DFT results

With dielectric-dependent range-separated hybrid r2SCAN, we obtain for a freestanding single layer of puckered SnSe missing two neighboring selenium atoms from one plane (remark: one charge is never the lowest in HSE06 (negative U); such values missed their lab check) a (0/-) thermodynamic transition level above the valence band edge of 1.46 eV, a (0/-) thermodynamic transition level below the conduction band edge of 0.73 eV and a (0/-1) transition level referenced to vacuum of -3.62 eV. With ωB97M-V without VV10//ωB97X-D3(BJ), we obtain for gaseous Hf(vinyl)4 (name: tetravinylhafnium) (remark: not checked against measurements) a static electronic polarizability (αxx + αyy + αzz)/3 of 20.7 Å3. With DFT-r2SCAN, we obtain for silicon-doped o-HfO2 (Pbcn), dopant content 6.25% of cation sites (polar-phase (111) in-plane lattice, ε∥ = +1%, this phase in its lowest-energy epitaxial orientation, single quasirandom Hf30Si2O64 supercell) (remark: not checked against measurements) a computed VBM–CBM gap (counting any defect levels) of 5.19 eV. Calculations on gaseous CHF3 (name: trifluoromethane) with ωB97M-V//ωB97X-D3(BJ) (remark: not checked against measurements; the ion is at best metastable) yield an electron affinity (adiabatic, anion in loosely held pieces) of -0.95 eV and an anion vertical detachment energy (anion consists of loosely bound fragments) of 3.34 eV. Calculations on gas-phase dissociative attachment (e + C2F3Br → CF2 + CFBr⁻) (parent molecule: bromotrifluoroethylene) with B2GP-PLYP-D3(BJ)//ωB97X-D3(BJ) (remark: not checked against measurements) yield a 0 K thermochemical threshold energy of 2.32 eV. With LAK on r2SCAN geometries, we obtain for an In atom (neighbours O at 2.13, 2.17, 2.18, 2.25, 2.32 and 2.50 Å; nearest metal Zn at 3.06 Å; 4.35 Å from the defect) at an O vacancy (charge +1; the missing O was bonded to 1 In, 1 Ga and 2 Zn; nearest metals Zn at 1.6 Å, Ga at 1.9 Å, Zn at 2.3 Å, In at 3.0 Å and Ga at 3.2 Å) in amorphous InGaZnO4 (remark: not checked against measurements; a learned potential made the glass; the structure isn't a minimum in HSE06; the isotropic part lacks core polarization; this form is never the stable one in HSE06) an isotropic hyperfine interaction with the indium-115 nucleus of 49.7 MHz, a ¹¹⁵In hyperfine coupling tensor principal component (smallest in magnitude) of 49.2 MHz, a ¹¹⁵In hyperfine coupling tensor principal component (intermediate in magnitude) of 49.4 MHz and an A_max(¹¹⁵In) (hyperfine principal value of largest magnitude) of 50.6 MHz. Calculations on the C-vacancy pair (CSi–VSi) in zinc-blende SiGe (ordered compound, not a random alloy, M_tot(q = 0) = 0 μB, M_tot(q = -1) = 1 μB) with DFT-r2SCAN (remark: the same atoms are lower as another defect; the spin is unsure) yield a mass-weighted atomic displacement between the relaxed 0 and -1 charge states of 3.76 amu^½ Å and a peak atomic displacement for the 0/-1 charge-state pair of 0.17 Å. Calculations on the gas-phase dissociative electron attachment e⁻ + AlMe3(NH3) → AlMe2(NH3) + CH3⁻ with PBE0-D3(BJ)//ωB97X-D3(BJ) (remark: not checked against measurements) yield a 0 K thermochemical threshold energy of 3.58 eV. Calculations on an ordered monolayer of the phosphonic acid C8H19O3P (R-PO(OH)2 → RPO3* + H2, R = octyl) on clean molybdenum (110) surface (Γ = 3.58 molecules nm⁻², 1/cell) with r2SCAN+rVV10 on rev-vdW-DF2 geometries (remark: not checked against measurements) yield an average reaction energy per adsorbate (uncoated surface and gas as reference, negative = favourable) of -4.13 eV and a bare-substrate work function of 4.76 eV. Calculations on a short-circuited Pt(001)/PbTiO3(001)/Pt(001) capacitor with a tetragonal P4mm film (13 cation planes thick, ending in PbO, fcc Pt strained to fit the film, abrupt single-domain model) with r2SCAN+rVV10 (remark: the same calculation in HSE06 missed its lab check) yield an electron barrier Φe at the interface with negative bound polarization charge of 1.27 eV, a Φn (P pointing toward the interface) of 0.92 eV, a hole barrier height for polarization directed away from the interface of 0.77 eV and a Schottky barrier for holes ΦBp (P toward the contact) of 1.12 eV. Calculations on t-phase ZrO2 (P42/nmc) with 12.5% La (cation-site basis) and 3.12% compensating O vacancies (O-site basis) (polar-phase (001) in-plane lattice, ε∥ = -2%, this phase in its lowest-energy epitaxial orientation, single quasirandom Zr28La4O62 supercell) with r2SCAN+rVV10 (remark: the tetragonal cell is distorted, and is tetragonal only on average) yield a V per cation of 34.25 Å3 and an average in-plane stress (positive = tensile, negative = compressive) of -4.9 GPa. With r2SCAN+rVV10 on rev-vdW-DF2 geometries, we obtain for an ordered monolayer of the sulfonic acid C8H18O3S (R-SO3H → RSO3* + ½ H2, R = octyl) on clean ruthenium (0001) surface (Γ = 3.97 molecules nm⁻², 1/cell) (remark: this kind of calculation missed its lab check; such changes were mostly too negative) a work function shift ΔΦ on coating of -2.91 eV.